Relaxed structures from a DFT study of a free-standing 2.35 nm thick (112) film of Al3Hf (I4/mmm); D022 structure, 10 atomic layers

They can include metastable forms, forms that only their symmetry keeps from distorting, and reference structures, such as a clean host or a free molecule. Many lattices were held, and may come from another functional.

A film (30 Al and 10 Hf atoms), relaxed in PBEsol:
40
Lattice="5.2207 0 0 0 5.5423 0 0 0 36.1" pbc="T T F"
Al 2.182 0 7.403
Al 5.037 1.444 7.52
Al 5.037 4.098 7.52
Hf 2.443 2.771 7.568
Hf 3.881 0 9.75
Al 1.296 1.402 9.849
Al 1.296 4.14 9.849
Al 3.926 2.771 9.874
Al 0.131 0 12.164
Al 2.767 1.386 12.183
Hf 0.158 2.771 12.205
Al 2.767 4.156 12.183
Hf 1.615 0 14.516
Al 4.23 1.386 14.532
Al 1.618 2.771 14.541
Al 4.23 4.156 14.532
Al 3.082 0 16.873
Al 0.479 1.386 16.875
Hf 3.091 2.771 16.883
Al 0.479 4.157 16.875
Hf 4.554 0 19.217
Al 1.945 1.386 19.225
Al 4.562 2.771 19.227
Al 1.945 4.157 19.225
Al 0.805 0 21.559
Al 3.415 1.385 21.568
Hf 0.808 2.771 21.584
Al 3.415 4.157 21.568
Hf 2.266 0 23.895
Al 4.877 1.385 23.917
Al 2.292 2.771 23.936
Al 4.877 4.157 23.917
Al 3.718 0 26.226
Al 1.128 1.369 26.251
Al 1.128 4.173 26.251
Hf 3.763 2.771 26.35
Hf 5.201 0 28.532
Al 2.608 1.327 28.58
Al 2.608 4.215 28.58
Al 0.242 2.771 28.697

A film (30 Al and 10 Hf atoms), relaxed in r2SCAN:
40
Lattice="5.2207 0 0 0 5.5423 0 0 0 36.1" pbc="T T F"
Al 2.147 0 7.405
Al 5.044 1.451 7.519
Al 5.044 4.091 7.519
Hf 2.449 2.771 7.557
Hf 3.874 0 9.736
Al 1.289 1.403 9.85
Al 1.289 4.139 9.85
Al 3.926 2.771 9.874
Al 0.126 0 12.16
Al 2.765 1.385 12.18
Hf 0.156 2.771 12.202
Al 2.765 4.157 12.18
Hf 1.616 0 14.513
Al 4.229 1.386 14.532
Al 1.616 2.771 14.542
Al 4.229 4.156 14.532
Al 3.081 0 16.87
Al 0.48 1.385 16.874
Hf 3.091 2.771 16.884
Al 0.48 4.157 16.874
Hf 4.553 0 19.216
Al 1.944 1.386 19.226
Al 4.563 2.771 19.23
Al 1.944 4.156 19.226
Al 0.808 0 21.558
Al 3.416 1.385 21.568
Hf 0.808 2.771 21.587
Al 3.416 4.158 21.568
Hf 2.268 0 23.898
Al 4.88 1.386 23.92
Al 2.298 2.771 23.94
Al 4.88 4.156 23.92
Al 3.719 0 26.226
Al 1.134 1.368 26.25
Al 1.134 4.174 26.25
Hf 3.77 2.771 26.364
Hf 5.196 0 28.543
Al 2.6 1.32 28.581
Al 2.6 4.222 28.581
Al 0.277 2.771 28.695
